First-principles data

crystal	system	functional	remark	core-level C 1s binding-energy shift (relative to C bonded to H, O and C in gaseous MeCHO) [eV]
low-cristobalite SiO₂ (101) facet terminated by single silanols at 4.9/nm²	C atom (in C2H4O; bonded to H, O and C, and to O of the surface) of reacted MeCHO (turned into C2H5O2 (with OH from the slab, on Si)), coverage 0.61 per nm²	PBEsol ΔSCF on r2SCAN+rVV10 geometries	not checked against measurements; other products may be lower	-0.21